First-principles data

ferroelectric orthorhombic HfO2, Si_Hf-O_i associate, most stable geometry for each charge state by HSE06 (remark: not checked against measurements) → (0/−2) charge transition level above the VBM 2.32 eV, shift per unit pressure of the (0/-2) defect level measured from the valence band edge, ET − EV 12 meV/GPa, d[EC − ε(0/-2)]/dP -4 meV/GPa
SiO2/Si(001) interface, added Cl atom (bonded to 1 Si at 2.06 Å; 0.8 Å into the amorphous SiO2 from the interface) at a Si dangling bond (backed by three Si, a model of the Pb1 centre) with added Cl (charge 0; at the interface) in a stack by HSE06 ΔSCF (remark: atoms' shifts narrowly missed their lab check; one small model of the interface) → Cl 2p3/2 binding energy relative to the Si valence band maximum, calibrated to one experimental peak 198.40 eV
gaseous SnMe3Cl by PBE0-D3(BJ) → permanent electric dipole moment 3.38 D, E_HOMO -7.90 eV, calculated frontier orbital energy gap 7.35 eV, E_ZPE 286.6 kJ mol⁻¹, standard entropy S° at 298 K 405 J/(mol K), calculated harmonic wavenumber of the strongest IR absorption band 792 cm^-1
water attack facilitated by HF(aq) on the SiN_x model cluster Si(NH2)3-N(SiH3)2 with rupture of the Si–N bond, 1 M etchant, 3 more waters treated explicitly, associative channel by ωB97M-V/SMD//B3LYP-D4 (remark: this method missed its lab check) → relative Gibbs energy of the pre-reactive complex (25 °C, separated reactants as zero) -0.7 kJ mol⁻¹, relative Gibbs energy of TS1 (Si-O formation, 25 °C, separated reactants taken as zero) 31.7 kJ mol⁻¹, ΔG of the first intermediate (adduct) vs. separated reactants at 25 °C -0.5 kJ mol⁻¹, Gibbs energy ΔG at 25 °C of transition state 2 (2 hydrogen transfers) referenced to infinitely separated reactants 15.2 kJ mol⁻¹, relative free energy at 25 °C of the adduct formed as the second intermediate, with the sum of the isolated reactants set to zero 3.1 kJ mol⁻¹, Gibbs energy ΔG of transition state 3 (involving 2 hydrogen transfers) at 25 °C referenced to the reactants at infinite separation 14.5 kJ mol⁻¹
clean TiN(100), tricarbonyl(trimethylenemethane)ruthenium adsorbed on a full inhibitor layer of trimethoxy(propyl)silane (bound by Si(nPr)(OMe)3 → SiC5H13O2* + CH3O*; 1.7 per nm²), supercell area 1.78 nm², p_gas = 10 Pa by transition-state theory on r²SCAN+rVV10 (remark: not checked against measurements; its electronic state is in doubt; with estimated vibrations) → log10 of the equilibrium fractional coverage by the intact molecule at 250 °C, ignoring reactions -9.6
adsorbate-free Ru (0001) facet, surface Ru atom (bonded to 9 Ru, and to Cl and Hf of the adsorbate; 0.1 Å above the adsorbate-free surface's top heavy atom; one of 2 alike) beside the adsorbed product of the step HfCl4 → HfCl3* + Cl*, adsorbed at an areal density of 0.99/nm² by PBEsol ΔSCF on r²SCAN+rVV10 geometries (remark: its lab check passed, but had no case like this; the product may have lower forms) → EB(Ru 3d5/2) (EF = 0, calibrated to one experimental line) 279.76 eV, Ru 3d5/2 chemical shift referenced to the substrate's own Ru 3d5/2 line -0.23 eV
organosilicate glass (SiCOH) with two methyl groups to three Si (modelled as Si27C18O45H54), reaction Si-O + CH3OH → Si-OCH3 + H-O of one molecule with one Si-O bond, at one 1.62 Å bond picked as typical, with the attacked Si bonded to 4 O, and the leaving O to 2 Si at an angle of 139° to the bond by PBE0-D3(BJ) on r²SCAN+rVV10 geometries (remark: barely checked against measurements; the glass is a bond-switching model; probably about 0.2 eV too low, to judge by coupled cluster on molecules) → transition-state energy relative to the gas-phase molecule and pristine glass 1.43 eV, activation energy relative to the molecule's lowest-energy state next to the bond 1.91 eV
gas-phase reaction Ge(iBu)4 → GeH(iBu)3 + Me2C=CH2 by transition-state theory on ωB97M(2)//PBE0-D3(BJ) (remark: not checked against measurements) → log10 of the HPL rate constant k∞ in s⁻¹ at 200 °C -25.7, log10 of the HPL rate constant k∞ in s⁻¹ at 300 °C -18.7, log10 of the HPL rate constant k∞ in s⁻¹ at 400 °C -13.8
non-crystalline Al2O3 with 7.2 surface OH groups per square nanometer, reaction OH* + OctPO3H2 → C8H18O3P* + H2O (OctPO3H2 = octylphosphonic acid), supercell area 2.22 nm², p_gas = 10 Pa by transition-state theory on rev-vdW-DF2//r²SCAN+rVV10 (remark: this method missed its lab check on sticking probabilities; includes a surface proton's move; no saddle was found; one patch of a glass that a learned potential made; other bonds change too; the path is probably at a poor site; the slab has a lower form; with estimated vibrations) → lg(r_net / s⁻¹) per site, competing pathways excluded, T = 150 °C -2.2, lg(r_net / s⁻¹) per site, competing pathways excluded, T = 250 °C 1.2, lg(r_net / s⁻¹) per site, competing pathways excluded, T = 350 °C 3.2, lg(r_net / s⁻¹) per site, competing pathways excluded, T = 450 °C 3.9
step with initial state cyclo[CCCCHCHCH]* and final state CCHCHCHCC* on Mo (321) by optB88-vdW//rev-vdW-DF2 (remark: not checked against measurements) → reaction energy for separately adsorbed reactants and products -0.93 eV
monoclinic (P21/c) HfO2 with Y on 12.5% of the cation sites and compensating vacancies on 3.12% of the O sites, stress-free, one quasi-random Hf28Y4O62 cell by HSE06 on r²SCAN+rVV10 geometries (remark: not checked against measurements) → highest occupied level relative to that of the polar Pca2_1 phase, aligned at the anions -0.01 eV, CBM relative to the polar Pca21 phase's CBM, anion-aligned -0.14 eV
B4 ZnO, S_O center, zero net charge by PBEsol → on-site spring constant k_min of sulfur in the most compliant direction 12.8 eV/Å², middle eigenvalue of the on-site force-constant matrix of S 13.1 eV/Å², S self-force constant along the stiffest principal axis 13.1 eV/Å²
the reaction TiBr4* + Al* → TiBr3* + AlBr* on Al-terminated γ-TiAl(110) by harmonic transition-state theory on r²SCAN+rVV10//rev-vdW-DF2 (remark: the same calculation in rev-vdW-DF2 missed its lab check on barriers; the energy of spin polarization is rev-vdW-DF2's; the slab's lower magnetic state isn't used) → log10(k_rev/s⁻¹) at 300 °C, per site at unit coverages 5.6
amorphous In-Zn oxide (In:Zn = 5:1), In atom (bonded to 5 O; 3.64 Å from the defect) at interstitial H (charge +1; as a hydroxyl; nearest metals In at 2.6 Å, In at 2.7 Å, In at 2.9 Å, In at 3.0 Å and In at 3.2 Å) by HSE06 on r²SCAN geometries (remark: such values missed their lab check, which had only other elements; a learned potential made the glass) → C_Q (e²qQ/h) of ¹¹⁵In -203 MHz
wurtzite AlN [P63mc], vacancy of N next to interstitial H, charge 0, Cs symmetry, atom: the defect's H, with 2 Al as neighbours by r2SCAN → Al-H-Al angle 139 deg
gas-phase dissociative ionization e⁻ + SnH2(py) → SnH2⁺ (as loosely held pieces) + pyridine + 2 e⁻, py: pyridine by PBE0-D3(BJ)//ωB97X-D3(BJ) (remark: not checked against measurements) → thermodynamic threshold energy at 0 K 8.70 eV